compound & space group & system & functional & remark & density of states within about 0.4 eV of the Fermi level [states/eV per atom] \\
\hline
Si6CGe5 & P3m1 & neutral Ge-on-Si antisite (site 2 of 6), 36-atom cell & PBE & - & 0.084 \\
TiNbMoSi6 & P2 & Nb_Ti (q = 0), 36-atom cell & PBEsol & - & 0.335 \\
AuGa & Pnma & - & WC & doubtful: the k-mesh, or the interpolation on it, may be too coarse & 0.258 \\
LiMg2Ga & Fm-3m & N_i (q = 0), 32-atom cell & r2SCAN+rVV10 & - & 0.191 \\